DFT results

[r2SCAN] Ba(BrO3)2·H2O (space group C2/c): highest phonon frequency = 3670 cm-1, highest longitudinal phonon frequency at gamma = 3670 cm-1, mean phonon frequency = 553 cm-1, Debye temperature of the mean phonon frequency = 1060 K, widest phonon gap = 1970 cm-1, zero point energy = 102.8 meV/atom
[r2SCAN] Au4Cr (space group I4/m), Cr 2p XPS peak, reference: chromium, in space group 229: binding energy from the Fermi level = 572.79 eV, binding energy shift = -1.47 eV, initial state part of the shift = -2.03 eV, screening part of the shift = 0.56 eV